r²SCAN, for the best-conducting or the mean polarisation gives Nb2Te in P4/nmm (remark: above a zero of ε1 at 0.55 eV that is too damped to count) a lowest plasmon energy (best-conducting or mean polarization) of 20.08 eV.
r²SCAN, for the best-conducting or the mean polarisation gives SrMg8Pt in #83 a lowest plasmon energy (best-conducting or mean polarization) of 10.97 eV.
r²SCAN, for the best-conducting or the mean polarisation gives Sr2ZnSiC6 in #187 a lowest plasmon energy (best-conducting or mean polarization) of 8.00 eV.
r²SCAN, for the best-conducting or the mean polarisation predicts that SrCuGa in P63/mmc has a lowest plasmon energy (best-conducting or mean polarization) of 11.33 eV.